First-principles data

According to r²SCAN+rVV10, Cs3YSc2Se6 [C2/m] has an electron density-of-states effective mass of 1.4 m₀, an effective DOS Nc (T = 300 K) of 4e+19 cm^-3, an energy separation to the next conduction band of 0.35 eV, an effective mass of a hole (m*h) of 0.71 m₀, a density of states effective mass of holes of 1.4 m₀ and a 300 K effective density of valence-band states NV of 4.1e+19 cm^-3.
At the DFT-r2SCAN level, Fe4Ir2GaSi [P-4m2, No. 115] shows a gallium 4p occupation number per atom of 2.7, a DOS-weighted average of E − EF over occupied Ga 4p states of -4.43 eV, a silicon 3p occupation number per atom of 3.0 and a DOS-weighted average of E − EF over occupied Si 3p states of -5.15 eV.
According to DFT-r2SCAN, ScMg2Ag3 [P4/mmm] has a shear modulus μ of 23.7 GPa, an elastic modulus of 64.1 GPa, a ν of 0.35, a calculated density of 6.17 g cm⁻³, a B of 72.2 GPa and a Ranganathan–Ostoja-Starzewski anisotropy index of 8.2.
At the DFT-r2SCAN level, Au6GaAl2 [C2/c, No. 15] shows a principal component of the electric field gradient at the gallium site of 6.21 ×10²¹ V/m², a gallium electric field gradient (EFG) asymmetry parameter of 0.83, a size of the Ga NMR quadrupolar coupling CQ of 25.7 MHz, a highest-frequency Ga NQR line of 14.2 MHz, a principal component of the electric field gradient at the aluminum site of 2.02 ×10²¹ V/m² and an aluminum electric field gradient (EFG) asymmetry parameter of 0.58.
According to DFT-HSE06, (NH4)3P3O6N3H3·H2O [P21, No. 4] has a calculated minimum direct band gap of 6.46 eV and a calculated Eg^SOC of 6.47 eV.
According to DFT-r2SCAN, BaAu3Sn4 [P4/mmm, No. 123] has a ρλ figure of merit along the worst transport axis of 57.0 ×10⁻¹⁶ Ω m².
At the DFT-r2SCAN level, Tb3GaO6 [Cmc21] shows a c-axis hole effective mass of 0.83 m₀, a mh* along b of 8.4 m₀ and an effective hole mass parallel to a of 12 m₀.
At the DFT-r2SCAN level, Rb3RuF6 [P-1, No. 2] shows a hull distance of 14 meV/atom, a cohesion energy of 3.99 eV atom⁻¹ and a calculated density of 4.16 g cm⁻³.
At the DFT-r2SCAN level, Ir3Cu2 [R-3m, No. 166] shows a principal component of the electric field gradient at the copper site of -2.37 ×10²¹ V/m², a copper electric field gradient (EFG) asymmetry parameter of 0.00, a size of the Cu NMR quadrupolar coupling CQ of 12.6 MHz and a highest-frequency Cu NQR line of 6.29 MHz.
At the DFT-r2SCAN level, 99Ru Mössbauer spectroscopy of HfRuAl5 [P4/mmm, No. 123] shows an isomer shift at Ru nuclei with respect to a metallic Ru absorber of -0.21 mm/s, a Mössbauer quadrupole coupling of ruthenium of 0.04 mm/s, a principal component of the electric field gradient at the ruthenium site of 0.56 ×10²¹ V/m² and a ruthenium electric field gradient (EFG) asymmetry parameter of 0.00.
At the GW (G0W0@r²SCAN) level, thoreaulite (SnTa2O6) shows a calculated band-gap energy of 3.76 eV.
At the r²SCAN+rVV10 level, Sb3As [Pmm2] shows a principal component of the electric field gradient at the arsenic site of 3.88 ×10²¹ V/m², an arsenic electric field gradient (EFG) asymmetry parameter of 0.44, a size of the As NMR quadrupolar coupling CQ of 29.2 MHz and a highest-frequency As NQR line of 15.1 MHz.
According to r²SCAN+U, Ag4CoF7 [P-1] has a me* at 7° from b of 21 m₀ and a CB effective mass me* at 23° from the a* direction of 31 m₀.
According to DFT-r2SCAN, MgPt9Al2 [P4/mmm, No. 123] has a nearest-neighbour Pt–Al distance of 2.72 Å, a smallest platinum–platinum separation d_min of 2.74 Å and a nearest-neighbour Mg–Pt distance of 2.76 Å.
At the DFT-r2SCAN level, NdMgSi2 [I41/amd, No. 141] shows a K0 of 78 GPa.
According to r²SCAN+U, tetratitanium heptoxide [C2/m, No. 12] has a largest sphere-integrated spin magnetisation of 0.70 Bohr magnetons.
At the r²SCAN+rVV10 level, Y3Te2S [P-3m1, No. 164] shows a principal component of the electric field gradient at the tellurium site of 5.61 ×10²¹ V/m², a tellurium electric field gradient (EFG) asymmetry parameter of 0.00, a principal component of the electric field gradient at the sulfur site of -1.28 ×10²¹ V/m², a sulfur electric field gradient (EFG) asymmetry parameter of 0.00, a size of the S NMR quadrupolar coupling CQ of 2.15 MHz and a highest-frequency S NQR line of 1.08 MHz.
According to DFT-r2SCAN, pyrochlore ytterbium titanate has an oxygen 2p occupation number per atom of 4.9 and a mean energy of the filled oxygen 2p states measured from the valence band edge of -2.62 eV.
According to DFT-r2SCAN, YAg2SnS4 [I-4m2, No. 119] has a partial DOS of Ag 4d states at EF per eV and Ag atom of 0.16, a partial DOS of Y 4d states at EF per eV and Y atom of 0.095, a partial DOS of Sn 5s states at EF per eV and Sn atom of 0.30, a partial DOS of Sn 5p states at EF per eV and Sn atom of 0.11 and a partial DOS of S 3p states at EF per eV and S atom of 0.26.
At the DFT-r2SCAN level, BaV10S16 [P-1] shows a K0 of 62 GPa.
At the r²SCAN shifted to the HSE06 gap level, ZnGaAsS [R3m, No. 160] shows a real part of the refractive index at 589 nm with the electric field perpendicular to c of 3.08 and a refractive index along the c axis at 589 nm of 2.91.
According to r²SCAN+rVV10, Tl3YU2Se6 [C2/m] has a principal component of the electric field gradient at the yttrium site of 0.73 ×10²¹ V/m² and an yttrium electric field gradient (EFG) asymmetry parameter of 0.38.
According to DFT-r2SCAN, SrSiF [R-3m, No. 166] has a silicon 3p occupation number per atom of 3.2, a mean energy of the filled silicon 3p states measured from the valence band edge of -3.07 eV, a fluorine 2p occupation number per atom of 5.8 and a mean energy of the filled fluorine 2p states measured from the valence band edge of -6.83 eV.
At the DFT-r2SCAN level, Ba2LaIr [R3m, No. 160] shows a CIELAB lightness L* of 71, a redness (a*) of -2, a b* of 10 and a chroma C* of 10.
At the DFT-r2SCAN level, Cs4Ag3SrF12 [Im-3m, No. 229] shows a saturation magnetisation μ_0M_s of 0.095 T and an electron spin polarisation at εF of -88 %.
According to DFT-r2SCAN, Ti3VGe2C2 [P3m1, No. 156] (remark: metallic, and in good metals electrons carry most of the heat) has an electronic thermal conductivity from the Wiedemann–Franz law at room temperature of 19 W m-1 K-1, a Pugh's ductility index (B/G) of 1.48, a longitudinal speed of sound of 7.46 km s⁻¹, a transverse wave speed cT of 4.45 km s⁻¹, a mean acoustic wave velocity of 4.92 km s⁻¹, a Debye temperature θD of 625 K and a κph,min of 1.7 W m-1 K-1.
At the DFT-r2SCAN level, MoPt4Cu [C2/m] shows a real dielectric function ε1(633 nm) of -9.6 and an imaginary part of the dielectric constant at a wavelength of 633 nm of 38.
At the r²SCAN shifted to the HSE06 gap level, Be2Ge2AsP3 [C2, No. 5] shows a calculated excess of the optical onset over the energy gap of 1.25 eV, a direct optical absorption onset E_onset at 10 μm⁻¹ of 3.07 eV, a direct-transition absorption coefficient α(589 nm) of 0.036 per μm and a photovoltaic efficiency limit of a 0.5 μm film from direct optical transitions of 5.1 %.
According to r²SCAN+rVV10, KLu5Se8 [C2/m, No. 12] has an electron density-of-states effective mass of 0.68 m₀, an effective DOS Nc (T = 300 K) of 1.4e+19 cm^-3, an energy separation to the next conduction band of 0.49 eV, an effective mass of a hole (m*h) of 0.71 m₀, a density of states effective mass of holes of 0.92 m₀ and a 300 K effective density of valence-band states NV of 2.2e+19 cm^-3.
According to DFT-r2SCAN, Ba2Pd5Si4 [Fmmm] has an average partial charge on barium by Bader partitioning of 1.30 e, an average partial charge on palladium by Bader partitioning of -0.80 e and an average partial charge on silicon by Bader partitioning of 0.34 e.
According to DFT-r2SCAN, CaPtP2 [P2/m, No. 10] has a smallest phosphorus–phosphorus separation d_min of 2.24 Å, a nearest-neighbour Pt–P distance of 2.38 Å and a nearest-neighbour Ca–P distance of 2.86 Å.
According to r²SCAN+U, Cr2TcAsO6 [P1, No. 1] has a depth of the opposite-spin VBM below the overall VBM of 0.52 eV and a CBM offset between the two spin channels of 1.14 eV.